Calculated properties

crystal  symmetry  case  theory  result
tetragonal Cs2PdHgCl6(100) slab  I4/mmm  11.1 Å slab  HSE03  CBM depth below vacuum 4.44 eV
tetragonal Ca3Ga2O6(101) slab  I4/mmm  11.1 Å slab  DFT (r2SCAN)  CBM depth below vacuum 3.04 eV
monoclinic ScIn2GaN4(010) slab  C2/m  6.4 Å slab  hybrid DFT (HSE06)  CBM depth below vacuum 3.98 eV
cubic MnAu2Ga  Fm-3m  -  DFT (PBEsol)  length of lattice vector a 6.321 Å; crystallographic density Dx 13.64 g/cm³; mean nearest-neighbour distance 2.737 Å; minimum interatomic distance 2.737 Å
tetragonal LiAlSe2  I-42d  -  rSCAN  formation energy from the elements -1.27 eV per atom
triclinic Nb4Ru5Ir(001) slab  P-1  12.2 Å slab  PET-OMAD-S (machine-learned potential)  specific surface energy 2.65 J m-2
tetragonal Y2ZrSb3  I4/mmm  bismuth atom occupying an antimony lattice site (Bi_Sb) (next to 2 Y and 4 Zr), 1 in every 15 substituted  DFT (PBEsol)  N(E) within ~0.4 eV of EF 0.377 states/eV per atom
monoclinic Ba2SrB2O6  C2/m  neutral interstitial copper (Cu_i), 33-atom simulation cell  r²SCAN+rVV10  total magnetic moment per cell 1 μ_B; highest spin moment of any atom 0.046 μ_B